{"formula": "Mn2PbO6", "sg": "P-31m, No. 162", "xc": "r2SCAN+U", "modulus of rigidity (G) [GPa]": 90, "elastic modulus (E) [GPa]": 233}
{"formula": "Mg2Ga2Te2S3", "sg": "P-3m1", "xc": "HISS", "HISS-predicted energy gap [eV]": 2.29, "calculated excess of the smallest direct bandgap over the fundamental bandgap at the HISS level [eV]": 0.93}
{"formula": "Cu2ZnGeTe2S2", "sg": "Pmn21", "xc": "strained cells' levels (r2SCAN, without spin-orbit coupling)", "electron DP constant [eV]": 3.6}
{"formula": "Be2ZnTe3(101) surface", "sg": "Cc, No. 9", "xc": "r2SCAN+rVV10", "surface energy γ [J/m²]": 0.52}
{"formula": "α-Ga2O3", "sg": "R-3c", "xc": "strained cells' levels (r2SCAN, without spin-orbit coupling)", "valence-band deformation potential [eV]": 1.2}
{"formula": "Cd7Li5", "sg": "C2/m, No. 12", "xc": "phonons alone in r2SCAN, at 300 K", "r2SCAN electron mean free path at room temperature, including any spin-orbit correction [nm]": 12.2, "phonon-limited electrical resistivity at room temperature (r2SCAN, including any spin-orbit correction) [uOhm cm]": 13.54}
{"formula": "orthorhombic indium monosulfide", "expt.": "band gap = 1.9 eV (orthorhombic)", "xc": "G0W0 with spin-orbit coupling", "calculated E_gap [eV]": 1.96}
{"formula": "GaZrHf2C", "sg": "Cmcm, No. 63", "xc": "DFT-r2SCAN", "magnetic moment per atom [Bohr magnetons per atom]": 0.00}